r²SCAN+rVV10 with HSE06 band edges gives the CuAu(101)–YOF(0001) interface an electron Schottky barrier of 3.52 eV.
r²SCAN+rVV10 gives a film of orthorhombic V3B4(110) on fcc Pt(110) an interfacial work of separation of 4.68 J/m², a closest atomic contact across the interface of 1.99 Å and a CPD of -0.61 eV.
r²SCAN+rVV10 gives a film of cubic BaS(100) on tetragonal SnO2(100) an interfacial work of separation of 0.56 J/m², a closest atomic contact across the interface of 2.80 Å and a dipole potential step across the interface of -1.98 eV.
DFT-r2SCAN predicts that crystalline W3AlN4 on amorphous Al2O3 with 4.5 O/nm² between them (remark: a learned potential made the glass; this method failed its lab check) has an effective work function of 4.512 eV.
HSE06 with spin–orbit coupling gives the Cd0.625Mg0.375S0.4375Se0.5625/Hg0.5Zn0.25Cd0.25S0.1875Se0.8125 heterojunction, strained to InP (001) a barrier height for electrons going from Cd0.625Mg0.375S0.4375Se0.5625 to Hg0.5Zn0.25Cd0.25S0.1875Se0.8125 of -0.921 eV, a barrier height for holes going from Cd0.625Mg0.375S0.4375Se0.5625 to Hg0.5Zn0.25Cd0.25S0.1875Se0.8125 of -0.676 eV, a calculated band gap Eg of Cd0.625Mg0.375S0.4375Se0.5625 of 2.324 eV and a calculated band gap Eg of Hg0.5Zn0.25Cd0.25S0.1875Se0.8125 of 0.728 eV.
DFT-r2SCAN predicts that TiN/AlGaN2(10-10) has an interfacial energy σ of 1.93 J/m².
r²SCAN+rVV10 predicts that a film of rhombohedral GeSb2Te4(0001) on tetragonal Sr4As2O(101) has an interfacial work of separation of 0.61 J/m², a closest atomic contact across the interface of 2.65 Å and a dipole potential step across the interface of 1.70 eV.
r²SCAN+rVV10 with HSE06 band edges gives the Au(001)–Si2N2O(010) interface an electron Schottky barrier of 4.44 eV.